Simulation summary

formula, symmetry, method, result
Ti-Mo-Al compound TiMo₅Al₂, "P4̄m2, no. 115", vdW-DF2, density of electronic states g(E) within roughly 0.2 eV on either side of the Fermi level 0.615 states/eV per atom
U-Pt-In compound UPt₂In, "I4/mmm, no. 139", r2SCAN, magnetic moment per atom 0.0 μB per atom